Calculations on the ligand transfer O* + Hhfac → O-H* + hfac*, which hands hfac to a top Ca atom (originally bonded to 5 O) on bare CaO(100) surface (A = 1.37 nm² per surface cell) with r2SCAN+rVV10 yield a d(O–Ca) of the new bond in the product of 2.49 Å and a d(H–O) of the new bond in the product of 0.97 Å.